Computed values

[WC] MgAg₄Al₂ (space group No. 166), (0001) surface plane, 20.8 Å film: E_vac − E_F = 3.98 eV
[optB88-vdW] GaInAs₂ (space group No. 26), (110) surface plane, 7.2 Å film: conduction band minimum below the vacuum level = 4.03 eV
[HSE06] Co₄Pt₃Ni (space group No. 71), (010) surface plane, 9.3 Å film (remark: doubtful: the cells may be in different spin or electronic states, so their differences needn't come from the stated change): mean density of states in a window of roughly ±0.2 eV centred on E_F = 0.262 states/eV per atom, spin polarisation in the vicinity of the Fermi level = -2.54 %, largest local spin magnetic moment μ_spin = 2.388 μ_B
[PBEsol] Sc₂Al₃Ge₂ (space group No. 12), (100) surface plane, 9.6 Å film: E_vac − E_F = 4.01 eV
[r2SCAN+D4+SOC] CdZnS₂ (space group No. 119), selenium substituting for sulfur (SeS) (next to 2 Cd and 2 Zn), 1 in 16: ΔE_sub = 0.36 eV
[rMS-RPBEl] TaW₃ (space group No. 71), (010) surface plane, 6.7 Å film (remark: doubtful): mean density of states in a window of roughly ±0.2 eV centred on E_F = 0.903 states/eV per atom
[OFR2] TaIr3Si2 (space group P4/mmm): volume per atom = 13.9 Å³ per atom
[HSE06] Sc3Cu3SiGe2 (space group P-62m), (10-10) surface, 5.6 Å film: E_vac − E_F = 3.27 eV
[r2SCAN] rhodium sesquioxide(II), (100) surface plane, 3.6 Å film: conduction band minimum below the vacuum level = 4.22 eV
[HSE06] Ti3Nb2C2N3 (space group I4/mmm): mean density of states in a window of roughly ±0.2 eV centred on E_F = 0.322 states/eV per atom
[PBEsol] Co₄PdPt₃ (space group No. 8): mean density of states in a window of roughly ±0.4 eV centred on E_F = 1.033 states/eV per atom, spin polarisation in the vicinity of the Fermi level = -64.33 %, largest local spin magnetic moment μ_spin = 1.908 μ_B
[TM] Ga₇AlN₆P₂ (space group No. 6), neutral missing gallium atom (VGa) (site 4 of 5), 32-atom cell (remark: doubtful: the moment doesn't fit the electron count, so bands are partly filled on this k-mesh): total spin magnetic moment of the cell = 1.146 μ_B, largest local spin magnetic moment μ_spin = 0.232 μ_B